Calculated properties

tetragonal MgCd₈ (I4/mmm, no. 139) / SevenNet-l3i5 (machine-learned potential) / C11 40.55 GPa / C12 41.53 GPa / C13 33.49 GPa / C33 46.85 GPa / C44 -0.70 GPa
tetragonal Y₄HfN₅ (I4/m, no. 87), S_N center (next to 2 Hf and 4 Y), substituted fraction x = 1/15 / DFT (PBEsol) / substitutional energy 0.77 eV
tetragonal SrMgAg(100) (P4/nmm, no. 129), t_film = 6.8 Å / r2SCAN meta-GGA / mean nearest-neighbor separation 3.001 Å / height difference between the highest and lowest nuclei in the film 4.532 Å / separation of the closest pair of atoms 2.796 Å
tetragonal Ca₂AgCu₄As₃ (P-4m2, no. 115), neutral V_Ca center, 30 atoms/cell / r2SCAN meta-GGA / mean outward displacement of first-shell atoms from the defect site -0.017 Å / maximum host-atom displacement 0.060 Å
V4ZnC2S (P-6m2) / PET-MAD-S 1.6 (machine-learned potential) / lowest optical phonon frequency at Γ (imaginary shown as negative) 110.4 1/cm
tetragonal CaCu₄Si₃ (P4/mmm, no. 123), neutral V_Si center (5-fold site), 32 atoms/cell / r2SCAN meta-GGA / mean outward displacement of first-shell atoms from the defect site 0.367 Å / maximum host-atom displacement 0.450 Å
tetragonal Fe₅Pt₃Ni₂ (P4/mmm, no. 123), Pd_Ni center, 12.5% Pd substitution / DFT (PBEsol) / DOS within ~0.4 eV of EF 0.820 states/eV per atom / spin polarisation of the electronic states near the Fermi level -39.60 % / net μ_spin per cell 64.01 μ_B / largest atomic spin magnetic moment 2.838 μ_B
Heusler TaCo₂Al / r2SCAN meta-GGA (remark: doubtful) / spin polarisation of the electronic states near the Fermi level 97.74 %
orthorhombic SrCaZnS₃ (Cmcm, no. 63) / DFT (PBEsol) / atomic volume 22.5 Å³/atom
orthorhombic ScTiCo₄Ga₆ (Amm2, no. 38) / WC / atomic volume 14.1 Å³/atom
SnTe2 (Pa-3), (110) surface, 5.3 Å film / DFT (PBEsol) / EA 3.93 eV
rhombohedral Y₂GaTe (R-3m, no. 166) / DFT (PBEsol) / unit cell dimension a 4.038 Å / lattice parameter c 22.44 Å / ρ_calc 5.898 g/cc / mean nearest-neighbor separation 2.958 Å / separation of the closest pair of atoms 2.926 Å
C11b MoGe₂ / r2SCAN meta-GGA / unit cell dimension a 3.320 Å / lattice parameter c 8.192 Å / ρ_calc 8.874 g/cc / mean nearest-neighbor separation 2.664 Å / Mo–neighbour distance averaged over the 10 closest atoms 2.710 Å; vs experiment: a = 3.313, c = 8.195 Å (β, X-ray diffraction), density = 8.91 g/cm³ (β, MoSi2 type, X-ray)
orthorhombic Ti₂N₂S(010) (Cmc2₁, no. 36), t_film = 5.9 Å / HSE06 hybrid DFT / calculated minimum direct band gap 2.845 eV
monoclinic B₃NPAs (Cm, no. 8) / HSE06 hybrid DFT / DOS within ~0.4 eV of EF 0.044 states/eV per atom
beta-ZnP₂, Ga_P center (site 3 of 4), substituted fraction x = 1/16 / r2SCAN meta-GGA / unit cell dimension a 8.829 Å / lattice parameter b 7.410 Å / lattice parameter c 7.555 Å / mean distance between the dopant and its 4 nearest neighbours 2.543 Å / relative change in volume per atom 2.034 %